[GGA-PBEsol] AlGa5N5P (space group Cm, monoclinic): formation energy referenced to the Cm phases of Ga5AlN6 and Ga5AlP6 = 137.0 meV per atom
[LDA] anosovite-type tantalum(V) nitride, (001) face, 10.3 Å film: CBM depth below vacuum = 4.0 eV
[GGA-PBEsol] GeSiCSn (space group R3m), Bi substituting for Ge (3-fold site), 1 in 8 (remark: doubtful: it includes the strain energy of another functional's geometry): substitution energy E_sub = 1.5 eV
[r²SCAN] As2Ga3P (space group Cm, monoclinic): lattice parameter along the a axis = 6.849 Å, lattice constant b = 11.86 Å, c lattice constant = 6.850 Å, conventional unit-cell parameter β = 109.5 deg
[GGA-PBEsol] HfO8Ti2Zr (space group I-4, tetragonal): volume = 11 Å^3/atom
[GGA-PBEsol] palladium silicide (space group P-62m, hexagonal): N(E) within ~0.4 eV of EF = 0.214 states/eV per atom
[HSE06@PBE] GaIn2SSe2, freestanding sheet: ionization potential (IP) = 6.5 eV
[GGA-PBEsol] Ta2W3Ge2Si8 (space group Fmm2), Ga substituting for Ge, 16.7% Ga: N(E) within ~0.4 eV of EF = 0.256 states/eV per atom
[GGA-PBEsol] AuCoGe2Ti2 (space group Pmn21, orthorhombic), (100) face, 5.7 Å film: calculated bandgap = 0.0 eV
[GGA-PBEsol] AlMg4Sb (space group R-3m, rhombohedral), Pb_{Mg} defect (10-fold site), 1 in 16: lattice parameter along the a axis = 4.701 Å, c lattice constant = 23.82 Å, mean dopant–neighbour distance over the 10 closest atoms = 3.157 Å, relative variation of the volume per atom = 1.343 %
[HSE06@PBE] ordered Hf0.5Zr0.5S2 (space group C2/m, monoclinic), freestanding sheet, 1 layer: ionization potential (IP) = 6.9 eV
[GGA-PBE] PtNiGeSi (space group Pmm2), (110) surface, 9.5 Å film (remark: doubtful: it includes the strain energy of another functional's geometry): surface formation energy = 0.5 J m-2
[GGA-PBE] Al2InP3 (space group P3m1, trigonal), In_{P}[0] defect (next to 3 Al and 1 In), 24-atom cell: calculated E_gap (HOMO-LUMO) = 0.000 eV
[GGA-PBEsol] AsGa3P2 (space group Imm2, orthorhombic), (010) face, 11.7 Å film: calculated bandgap = 0.8 eV
[GGA-PBEsol] Mg3SSeTe (space group Imm2, orthorhombic), Cl_{S} defect, 1 in 5: substitution energy E_sub = 1.2 eV
[GGA-PBE] rock-salt silver chloride (space group Fm-3m, cubic), Na_{Ag} defect, 1 in 16: lattice parameter along the a axis = 5.611 Å, mean dopant–neighbour distance over the 6 closest atoms = 2.831 Å, relative variation of the volume per atom = 0.282 %
[GGA-PBE] AlIn2N3 (space group P3m1, trigonal), C_{N} defect (site 1 of 6), 1 in 18: lattice parameter along the a axis = 3.437 Å, c lattice constant = 16.78 Å, mean dopant–neighbour distance over the 4 closest atoms = 2.138 Å, relative variation of the volume per atom = 0.749 %
[RPBE] zabuyelite (lithium carbonate), (001) face, 8.7 Å film: ionization potential (IP) = 5.9 eV
[PET-OMat-S (machine-learned potential)] Al2C2NbTi3 (space group P3m1, trigonal), V_{Ti}[0] defect (site 2 of 3), 32-atom cell, from the pure elements: defect formation energy = 5.1 eV
[r²SCAN] ordered Sn0.125Si0.875C (space group F-43m, cubic): isotropic Poisson ratio (VRH) = 0.174, empirical Vickers hardness estimate = 26.65 GPa, polycrystalline longitudinal elastic wave velocity vl = 10.73 km/s, speed of sound (shear waves, polycrystal) = 6.739 km/s, θD from elastic constants = 993.6 K
[MACE-MPA-0 (machine-learned potential)] Ge2Si3Sn (space group P3m1, trigonal), In_{Sn} defect, 1 in 4: substitution energy E_sub = 0.3 eV
[GGA-PBEsol] Ir, (111) film, about 11 Å thick, with Pd for the outermost Ir: ⟨dNN⟩ = 2.683 Å, thickness d from the bottommost to the topmost atom = 8.826 Å, dNN between a substituted site and the rest of the film = 2.742 Å
[PET-OMAD-S (machine-learned potential)] β-gallium(III) selenide (space group Cc, monoclinic): ΔHf = -0.6 eV atom⁻¹; vs measured: Ga2Se3 (cubic, F-43m): formation enthalpy -408.8 kJ/mol (298 K)
[GGA-PBEsol] CoCuSi2 (space group Pmn21, orthorhombic), (100) face, 10.2 Å film: N(E) within ~0.2 eV of EF = 0.454 states/eV per atom
[PET-OMat-S (machine-learned potential)] NRuTa (space group P4/nmm, tetragonal): stiffness matrix element C44 = 136.6 GPa, isotropic Poisson ratio (VRH) = 0.262, polycrystalline longitudinal elastic wave velocity vl = 6.097 km/s, speed of sound (shear waves, polycrystal) = 3.463 km/s, θD from elastic constants = 498.1 K
[PBE+D3(BJ)] Bi4S3Se3 (space group C2/m), sheet, 2 layers: cleavage energy Ecl = 0.4 J m-2
[GGA-PBE] nickel trialuminide (space group P-6m2, hexagonal), Cu_{Ni} defect, 25% Cu: N(E) within ~0.4 eV of EF = 0.420 states/eV per atom
[PBE+D3(BJ)] 4H-tin disulfide, freestanding sheet, 3 layers: ionization potential (IP) = 6.7 eV; vs measured: SnS2 (P-3m1): ionisation energy 6.44 eV (single crystal, 300 K, slight surface contamination, possible band bending, XPS)
[PET-MAD-S 1.6 (machine-learned potential)] Al2Ga3InP6 (space group Cm, monoclinic): volume = 21 Å^3/atom
[GGA-PBEsol] CrMnSb2 (space group Pnnm, orthorhombic), substitutional vanadium impurity at the chromium site, 25% V (remark: doubtful: the average over energy may be far from the value at the Fermi level itself, and can even change the other way): spin polarization near EF = 2.73 %
[r²SCAN+rVV10] CrO8Ta2Ti (space group Imm2, orthorhombic): ΔHf = -3.0 eV atom⁻¹
[r²SCAN] C2MoSi (space group P3m1, trigonal), Al_{Si} defect (site 2 of 2), 1 in 8: lattice parameter along the a axis = 3.140 Å, c lattice constant = 10.92 Å, mean dopant–neighbour distance over the 4 closest atoms = 2.004 Å, relative variation of the volume per atom = 0.968 %